α-cristobalite SiO₂(101) surface with 4.9 single silanol groups/nm², reaction O-InMe2* + OH → O-InMe(OH)* + Me (ligand's substitution by a radical; following O-H* + InMe3 → O-InMe2* + CH4; the grafted In is bonded to one O and one OH of the surface), slab area 1.63 nm² per cell by r2SCAN+rVV10 -> length of the new indium–oxygen bond in the reaction product 2.04 Å